DFT results

tetragonal MgPd3Sc2 (space group P4/mmm) by DFT (r2SCAN) -> calculated bandgap 0.0 eV